DFT-PBE run on orthorhombic CsCNO (Pnma) (remark: doubtful: it includes the strain energy of another functional's geometry) finished: E_form = -1.03 eV atom⁻¹